DFT results

| Formula | Functional | Hf-Si distance to the leaving ligand in the reactant [Å] | Total Wiberg-Mayer bond order to the leaving ligand | Relaxed force constant of the bond that breaks [N/m] | Bader charge on the leaving ligand in the reactant [e] | Electronic dissociation energy to unrelaxed fragments [kJ/mol] |
|---|---|---|---|---|---|---|
| gas-phase reaction Hf(SiMe3)4 → Hf(SiMe3)3 + SiMe3 | PBE0-D3(BJ) | 2.742 | 0.86 | 107 | -0.43 | 266 |